{"formula": "Rh3Ti", "sg": "R-3m, no. 166", "xc": "HSE12s", "density of states within about 0.4 eV of the Fermi level [states/eV per atom]": 0.586}
{"formula": "Sc2Se", "sg": "P-3m1", "xc": "r2SCAN", "density of states within about 0.2 eV of the Fermi level [states/eV per atom]": 1.187, "mean Fermi velocity [10⁵ m/s]": 2.129, "Drude plasma energy (mean over directions) [eV]": 2.782, "Drude plasma energy (in the basal plane) [eV]": 2.699, "Drude plasma energy (along c) [eV]": 2.940, "resistivity times mean free path, ρλ (mean over directions) [10⁻¹⁶ Ω m²]": 16.43}
{"formula": "CuZnIn", "sg": "F-43m", "xc": "PET-OMAD-S (machine-learned potential)", "shear modulus (Hill average) [GPa]": 18.83, "Young's modulus (Hill average) [GPa]": 52.36, "elastic constant C11 [GPa]": 104.6, "elastic constant C12 [GPa]": 66.69, "elastic constant C44 [GPa]": 18.75, "Poisson's ratio (Hill average)": 0.390}
{"formula": "ordered InAs0.25Sb0.75", "sg": "Pmm2, no. 25", "xc": "PET-OMat-S (machine-learned potential)", "remark": "without LO-TO splitting", "top optical phonon [cm-1]": 190}
{"formula": "Cd2OTe", "sg": "I-42d, no. 122", "case": "+1.5% isotropic strain within the (001) plane", "xc": "HSE06", "computed band gap [eV]": 0.46}
{"formula": "Ti6Zr3C2N", "sg": "C2/m, no. 12", "xc": "LDA", "density of states within about 0.4 eV of the Fermi level [states/eV per atom]": 0.864}
{"formula": "CdCu2GeS2Te2", "sg": "Fmm2, no. 42", "xc": "PET-OMat-S (machine-learned potential)", "shear modulus (Hill average) [GPa]": 21.38, "Young's modulus (Hill average) [GPa]": 56.60, "highest zone-centre vibration of the computed cell [cm⁻¹]": 292.5, "Poisson's ratio (Hill average)": 0.323, "longitudinal speed of sound in a polycrystal [km/s]": 3.923, "transverse speed of sound in a polycrystal [km/s]": 2.004}
{"formula": "Sc3Zn", "sg": "I4/mmm", "xc": "HSE06", "remark": "doubtful: it relaxed to a cell whose proportions differ from the given one's by over 8%", "elastic constant C44 [GPa]": 41.53}
{"formula": "In2NP", "sg": "P3m1, no. 156", "case": "-1.5% isotropic strain within the (0001) plane", "xc": "LAK", "energy relative to the unstrained cell [meV/atom]": 5.641, "mean in-plane stress, positive in tension [GPa]": -2.694}
{"formula": "SiC (silicon carbide)", "sg": "Pmm2, no. 25", "xc": "HISS", "computed band gap [eV]": 1.79, "observed": "SiC (4H, P63mc): band gap 3.26 eV (indirect)"}
{"formula": "CdRhNiIn", "sg": "F-43m", "xc": "HISS", "lowest optical phonon at the zone centre (negative if imaginary) [cm⁻¹]": 138.3}
{"formula": "NbZrGe2Sb2", "sg": "P4mm, no. 99", "case": "-1% isotropic strain within the (001) plane", "xc": "r2SCAN", "remark": "without LO-TO splitting", "top optical phonon [cm-1]": 244}
{"formula": "TaW4", "sg": "R-3m", "xc": "PBEsol", "remark": "without LO-TO splitting", "top optical phonon [cm-1]": 203}
{"formula": "Ta3NbMn2", "sg": "Fmm2", "xc": "HSE06", "remark": "doubtful: it relaxed to a cell whose proportions differ from the given one's by over 8%", "volume [Å³/atom]": 16.1}
{"formula": "Pt2YMgSi2", "sg": "P-3m1, no. 164", "xc": "LDA", "energy of formation [eV/atom]": -0.98}
{"formula": "Cr2W", "sg": "Fd-3m, no. 227", "xc": "optB86b-vdW", "volume [Å³/atom]": 12.8}